Calculated properties

compound, space group, case, functional, remark, result
GaBiTeO6, P312, "(11-20)-oriented surface, 5.2 Å thick", HSEsol+SOC, -, ionization potential (IP) 8.21 eV
Cu2Pt3, P-3m1, "point defect Zn_Cu, site fraction 1/14", r²SCAN+SOC, -, N(E) within ~0.4 eV of E_F 0.695 states/eV per atom
Ca2MoN3, P-1, -, PBEsol, -, formation energy from the elements -1.01 eV/atom
CoRuCaAs2, I-4m2, -, MACE-MPA-0 (machine-learned potential), -, mean atomic volume 17.7 A^3/atom
VTiO4, Pmc2_1, "(110)-oriented surface, 10.4 Å thick", PBEsol, -, specific surface energy 0.44 J m-2
TiCo8, I4/mmm, -, r2SCAN, doubtful, N(E) within ~0.2 eV of E_F 0.712 states/eV per atom; spin polarisation near the Fermi level -67.84 %; largest local magnetic moment (spin contribution) 1.778 Bohr magnetons
Rh3Nb, Pm-3m, "(111)-oriented surface, 8.9 Å thick", r²SCAN+SOC, -, N(E) within ~0.2 eV of E_F 1.007 states/eV per atom
IrRh3Ge4, Pm, "point defect Ge_Ir (q = 0), 32-atom cell, μ_i = μ_i(pure element)", r²SCAN+SOC, doubtful: it includes the strain energy of another functional's geometry, ΔE_f 1.30 eV
CuCdSr4P2As2, Cm, -, r2SCAN, -, average bond length from Cu to its 3 closest atoms 2.373 Å; average bond length from Cd to its 3 closest atoms 2.648 Å
In2AlAs3, P63mc, "(10-10) surface, 10.9 Å film", HISS, -, calculated VBM–CBM gap 1.74 eV
Cu2Ag8Mn, C2/m, -, MACE-MPA-0 (machine-learned potential), -, mean atomic volume 16.8 A^3/atom
ordered BaSe1.5S0.5, P1, -, PBEsol, -, Hill-averaged shear modulus G_H 10.32 GPa; E_VRH 28.34 GPa; ν (Hill average) 0.372